Simulation summary

r2SCAN meta-GGA gives LaCl2I in P21/m an average volume per atom of 30.4 Å3/atom.
DFT-LDA gives a sheet of PbZnSeTe a calculated direct gap Eg,dir of 1.088 eV.
DFT (PBEsol) predicts that Zn4EuBaSi3Ge in Cm (2 + 2 superlattice) has a mean nearest-neighbour (NN) distance of europium for a coordination number of 16 of 3.279 angstrom and a mean nearest-neighbour (NN) distance of barium for a coordination number of 16 of 3.341 angstrom.
DFT (PBEsol) gives Hf2YC3 in P-3m1 a DOS within ~0.4 eV of EF of 0.322 states/eV per atom.
GFN1-xTB (tight binding) gives ordered GaP0.5As0.25Sb0.25 in I-4 an average volume per atom of 24.3 Å3/atom.
HSE06 hybrid DFT gives ZrRb2I3Br3 in R3m (1 + 1 superlattice) a hole effective mass mh* harmonically averaged over directions of 0.814 m₀.
WC gives Cs2Zn2AsP in P-6m2 (1 + 1 superlattice) a calculated electronic band gap of 0.33 eV.
r2SCAN meta-GGA predicts that BiTaTi in P4/nmm has an average volume per atom of 19.7 Å3/atom.
rev-vdW-DF2 gives a 2D sheet of TlCaSCl a calculated electronic band gap of 2.85 eV.
r2SCAN+rVV10 predicts that AlPd3 in Pm-3m has a calculated electronic band gap of 0.00 eV.
EV93 gives ZnAuPt2Sr4 in P-6m2 a DOS within ~0.4 eV of EF of 0.604 states/eV per atom.
SevenNet-l3i5 (machine-learned potential) predicts that fluorite-type Al2Pt has a longitudinal sound velocity vl (polycrystalline) of 4.291 km/s, a polycrystalline shear wave velocity of 1.211 km/s and a Debye temperature ΘD from the average sound velocity of 158.4 K.
r2SCAN meta-GGA gives ordered Mg0.5Zn1.5CoSn0.5Si0.5 in P3m1 (2 + 2 superlattice) a DOS within ~0.4 eV of EF of 0.376 states/eV per atom.
r2SCAN meta-GGA gives BiRh2SbS2 in P2_1 (2 + 2 superlattice) a hole effective mass mh* harmonically averaged over directions of 0.382 m₀.
SevenNet-l3i5 (machine-learned potential) predicts that NiPt2Hf3 in P2_1/m has an E_form of -0.94 eV/atom.
mBEEF predicts that TiMnCoGa in F-43m (remark: doubtful: it includes the strain energy of another functional's geometry) has an E_form of -0.31 eV/atom.